DFT results

Formula  Space group  Theory  Magnetic moment [μB per atom]
CdRhH3  Pm-3m, #221  r²SCAN  0.00
Li2PdPt  P-6m2  GGA-PBE  0.00
InCuCaP2  P3m1, #156  HSE  0.00
L12 Ir3Pa  -  r²SCAN  0.00